DFT results

We ran r²SCAN on cubic Co₃InN (cobalt indium nitride) (Pm-3m) and found that its shear modulus is 106 GPa and its Young's modulus is 272 GPa.